compound & symmetry & theory & result \\
\hline
3R-MoSe$_2$ & R3m & r²SCAN+rVV10 & rms displacement of Mo along c at 298 K 0.080 Å; rms thermal displacement of Mo atoms normal to the c axis at 298 K 0.064 Å; rms displacement of Se along c at 298 K 0.083 Å; rms thermal displacement of Se atoms normal to the c axis at 298 K 0.075 Å \\
BiCr3(BO3)4 & R32 & r²SCAN+U & rms displacement of Bi along c at 298 K 0.078 Å; rms thermal displacement of Bi atoms normal to the c axis at 298 K 0.072 Å; rms displacement of Cr along c at 298 K 0.062 Å; rms thermal displacement of Cr atoms normal to the c axis at 298 K 0.055 Å; rms displacement of B along c at 298 K 0.076 Å; rms thermal displacement of B atoms normal to the c axis at 298 K 0.063 Å \\
Ruddlesden–Popper TiLaNaO$_4$ & - & DFT (r2SCAN) & rms displacement of Na along c at 298 K 0.110 Å; rms thermal displacement of Na atoms normal to the c axis at 298 K 0.166 Å; rms displacement of La along c at 298 K 0.070 Å; rms thermal displacement of La atoms normal to the c axis at 298 K 0.074 Å; rms displacement of Ti along c at 298 K 0.077 Å; rms thermal displacement of Ti atoms normal to the c axis at 298 K 0.062 Å \\
ordered Sc$_{0.125}$Al$_{0.875}$N & Cm & DFT (r2SCAN) & √⟨u_a²⟩ of Sc at 298 K 0.064 Å; u$_{rms}$(Sc) along b at 298 K 0.057 Å; rms displacement of Sc along c at 298 K 0.060 Å; √⟨u_a²⟩ of Al at 298 K 0.059 Å; u$_{rms}$(Al) along b at 298 K 0.057 Å; rms displacement of Al along c at 298 K 0.058 Å \\
Ba3SrRhO6 & #167 & DFT (r2SCAN) & rms displacement of O along c at 298 K 0.084 Å; rms thermal displacement of O atoms normal to the c axis at 298 K 0.092 Å \\
Cu$_9$BaSi$_4$ & I4/mcm & DFT (r2SCAN) & rms displacement of Ba along c at 298 K 0.071 Å; rms thermal displacement of Ba atoms normal to the c axis at 298 K 0.069 Å; rms displacement of Cu along c at 298 K 0.080 Å; rms thermal displacement of Cu atoms normal to the c axis at 298 K 0.082 Å; rms displacement of Si along c at 298 K 0.074 Å; rms thermal displacement of Si atoms normal to the c axis at 298 K 0.076 Å \\
CuZn2AlTe4 & I-42m & r²SCAN+rVV10 & rms displacement of Cu along c at 298 K 0.126 Å; rms thermal displacement of Cu atoms normal to the c axis at 298 K 0.127 Å; rms displacement of Zn along c at 298 K 0.120 Å; rms thermal displacement of Zn atoms normal to the c axis at 298 K 0.120 Å; rms displacement of Al along c at 298 K 0.104 Å; rms thermal displacement of Al atoms normal to the c axis at 298 K 0.106 Å \\
Li2TaO3 & C2/m & DFT (r2SCAN) & √⟨u_a²⟩ of O at 298 K 0.080 Å; u$_{rms}$(O) along b at 298 K 0.076 Å; rms displacement of O along c at 298 K 0.080 Å \\
AlCuP$_2$S$_6$ & R3 & r²SCAN+rVV10 & rms displacement of Cu along c at 298 K 0.206 Å; rms thermal displacement of Cu atoms normal to the c axis at 298 K 0.096 Å; rms displacement of Al along c at 298 K 0.136 Å; rms thermal displacement of Al atoms normal to the c axis at 298 K 0.094 Å; rms displacement of P along c at 298 K 0.126 Å; rms thermal displacement of P atoms normal to the c axis at 298 K 0.081 Å \\
Bi$_2$AgSe$_3$Cl & P2$_1$/m & r²SCAN+rVV10 & √⟨u_a²⟩ of Ag at 298 K 0.161 Å; u$_{rms}$(Ag) along b at 298 K 0.152 Å; rms displacement of Ag along c at 298 K 0.161 Å; √⟨u_a²⟩ of Bi at 298 K 0.128 Å; u$_{rms}$(Bi) along b at 298 K 0.111 Å; rms displacement of Bi along c at 298 K 0.122 Å \\
MnRb$_2$Te$_2$ & Ibam & r²SCAN+rVV10 & √⟨u_a²⟩ of Te at 298 K 0.164 Å; u$_{rms}$(Te) along b at 298 K 0.155 Å; rms displacement of Te along c at 298 K 0.137 Å \\
Nb$_2$CrS$_6$ & C2/m & r²SCAN+rVV10 & √⟨u_a²⟩ of S at 298 K 0.101 Å; u$_{rms}$(S) along b at 298 K 0.084 Å; rms displacement of S along c at 298 K 0.099 Å \\